| Crystal | Symmetry | System | observed | Functional | Remark | Result |
|---|---|---|---|---|---|---|
| La4Pt4Bi3Sb | P-43m | - | - | MACE-MPA-0+D3(BJ) (machine-learned potential) | - | bulk modulus 94 GPa |
| AgGaOS | Pmm2 | - | - | PBE+D3(BJ) | - | formation energy -0.8 eV per atom |
| BaSn2 | P-3m1 | - | - | GGA-PBEsol | - | theoretical gap between filled and empty levels 0.000 eV |
| (100)-oriented FeB-type ZrSi surface | - | 13.9 Å thick film | bulk ZrSi (B27, Pnma): band gap = 0 eV (metallic, no gap) | optB88-vdW | - | theoretical band gap 0.0 eV |
| (0001)-oriented alpha-Ga2O3 surface | - | 9.0 Å thick film | bulk Ga2O3 (α (corundum), R-3c): smallest direct gap = 5.3 eV | GGA-PBE | - | theoretical smallest direct gap 2.584 eV |
| Li4SO | P4/mmm | - | - | GGA-PBE | - | density 1.790 g/cm³; mean distance to the nearest neighbour 2.193 Å; mean distance from O to its 8 nearest neighbours 2.162 Å; mean distance from S to its 8 nearest neighbours 2.350 Å |
| monoclinic GaAl3N4 | Pm, no. 6 | carbon substituting for nitrogen (CN) (site 2 of 4), substituted fraction x = 1/16 | - | r²SCAN | - | net spin moment of the cell 0.998 μB; largest spin moment on one atom 0.332 μB |
| NaI | R-3m | - | NaI (Fm-3m): density = 3.67 g/cm³ (nominal density) | GGA-PBEsol | - | lattice constant a 4.521 Å; lattice constant c 11.07 Å; density 3.811 g/cm³; mean distance to the nearest neighbour 3.196 Å; mean distance from I to its 6 nearest neighbours 3.196 Å |
| Nb2As3P | Cm | - | - | PET-OMAD-S (machine-learned potential) | - | formation energy -0.6 eV per atom |
| GeSi2 | P3m1 | (11-20) surface, 3.9 Å film, hydrogen-capped | - | GGA-PBE | - | electron affinity 2.7 eV |
| rhombohedral ZrNbC2 | R-3m, no. 166 | neutral native carbon interstitial (C_i), 28-site supercell | - | LDA | - | density of states within about 0.4 eV of the Fermi level 0.271 states/eV per atom |
| trigonal TaNbN2 | P321, no. 150 | - | - | vdW-DF-cx | doubtful: it includes the strain energy of another functional's geometry | formation energy -1.4 eV per atom |
| (10-10)-oriented trigonal Al5GaN6 surface | P31m, no. 157 | 9.4 Å thick film | - | r²SCAN | - | electron affinity 2.6 eV |
| (0001)-oriented hexagonal WPb2 surface | P6_222, no. 180 | 12.6 Å thick film | - | GGA-PBE | - | theoretical band gap 0.0 eV |
| rhombohedral LaCoO3 | - | - | a = 5.444, c = 13.096 Å (trigonal perovskite) | GGA-PBEsol | - | lattice constant a 5.403 Å; lattice constant c 12.82 Å |
| TiTaSi4 | - | (110) surface slab, thickness ≈ 8 Å, indices referred to the ordered cell, Ge substituted for the outermost Si | - | r²SCAN | - | density of states within about 0.2 eV of the Fermi level 0.466 states/eV per atom |